Simulation summary

At the r²SCAN on r²SCAN+rVV10 geometries level, a surface Ir atom (bonded to 9 Ir, and to Al of the adsorbate; level with the adsorbate-free surface's top heavy atom) beside intact adsorbed AlCl3 on bare Ir(111) slab (coverage = 0.98/nm2) shows a net Bader charge of the iridium atom in the ground state of -0.66 e and a Bader charge on core-ionised Ir, counting the hole's positive charge of -0.76 e.
According to r²SCAN+rVV10, Ir single atom + V_Se(top) in free-standing 1T-PtSe$_2$ monolayer (as adsorbed, incident from above) has a q$_{Bader}$(Ir) of 0.13 e, a Hirshfeld magnetic moment of Ir of 1.00 μB, a M$_{tot}$ of 1 μB and a minimum Ir–Pt distance of 2.52 Å.
At the r²SCAN+rVV10 level, a single Ir atom on free-standing 1L 1H-MoS$_2$ with one S vacancy in the upper face at ε = +4% (biaxial tension) (adsorbed from below) shows a q$_{Bader}$(Ir) of -0.39 e, a Hirshfeld magnetic moment of Ir of 0.57 μB, a M$_{tot}$ of 1 μB and a minimum Ir–Mo distance of 2.50 Å.
At the r²SCAN+rVV10 level, one Ir atom on free-standing monolayer 1H-WS2 with one S vacancy in the upper face (where it lands from below) shows a q$_{Bader}$(Ir) of 0.16 e, a Hirshfeld magnetic moment of Ir of 0.65 μB, a M$_{tot}$ of 1 μB, a minimum Ir–S distance of 2.21 Å and a minimum Ir–W distance of 2.65 Å.
According to DFT (r2SCAN), one extra Ir atom in 7% F fluorosilicate glass (SiOF) (net charge -1, mean of per-cell minimum-energy sites) (remark: the glass is a bond-switching model) has a q$_{Bader}$(Ir) of -0.74 e and a M$_{tot}$ of 0 μB.
At the DFT (r2SCAN) level, Ir at an Ti site in a-Ti$_{47}$N$_{33}$O$_{20}$ (mean of the per-site values) (remark: a learned potential made the glass) shows a q$_{Bader}$(Ir) of 0.08 e, a Bader atomic volume of Ir of 16.9 Å³, an Ir magnetic moment of 0.0 μB and a d$_{NN}$ of Ir of 2.04 Å.
According to r²SCAN+rVV10, one iridium atom on an unsupported 1T-HfS$_2$ monolayer with two sulfur vacancies, one on each side, at the closest possible distance (where the adatom comes to rest) has a q$_{Bader}$(Ir) of -1.17 e and a minimum Ir–Hf distance of 2.52 Å.
At the DFT (r2SCAN) level, Ir interstitial in a-Pd$_{78}$Cu$_6$Si$_{16}$ (geometry-optimized from the largest cavities, site average) (remark: a learned potential made the glass) shows a net Bader charge on Ir at the saddle point of the lowest-barrier jump of -0.81 e, a QTAIM atomic volume of Ir at the saddle point of the hop with the smallest migration barrier of 18.6 Å³, a μ(Ir) at the saddle point, lowest-barrier hop of 0.0 μB and a nearest-neighbor distance of Ir at the saddle point of the lowest-barrier hop of 2.29 Å.
According to DFT (r2SCAN), Ir migration by the vacancy mechanism in Cu (Fm-3m) (on Cu's site, paired with a vacancy of Cu) has a QTAIM (Bader) net atomic charge of Ir at the saddle point of -0.52 e, an Ir magnetic moment at the saddle point of 0.0 μB, a relaxation volume ΔV$_{rel}$ at the transition state of 0.4 Å³ and a shortest Ir-Cu interatomic distance at the saddle point of 2.41 Å.